formula	case	method	remark	result
Si0.5Ge0.5(100)-(2×1) surface, each dimer atom capped by one H	etch step (*Ge)Ge(OH)3 + H2O(g) + H2O(g) → *GeH + Ge(OH)4(g) + H2O(g) (H2O breaking the last Ge-Ge back bond, with a second H2O as the proton's relay; once the site has reacted with 2 H2O), surface unit cell of 1.22 nm²	r2SCAN+rVV10	one random arrangement of the alloy	zero-point energy correction to the activation barrier, relative to the adsorbed state -0.03 eV; ΔZPE‡ (separated reactants → TS) 0.18 eV; zero-point contribution to E_coads of both molecules before reaction 0.21 eV; change in zero-point energy from the separated reactants to the separated products -0.03 eV
near-interface regular Hf–O bond, a-HfO2 on a-SiO2	2.1 Å into the amorphous HfO2 from interface 1, total charge 0, reaction: Hf-O + HF → Hf-F + H-O	r2SCAN	one path at one site in one model; not checked against measurements	barrier for the forward reaction 1.13 eV; reverse activation energy 0.04 eV; energy difference between final and initial states, E_f − E_i 1.08 eV